DFT results

[r2SCAN+D3(BJ)-ATM] In7P6As (Cm): ΔHf = -0.4 eV/atom
[PBE] ordered ZnS0.5Se0.25Te0.25 (R3m, #160): ΔHf = -0.6 eV/atom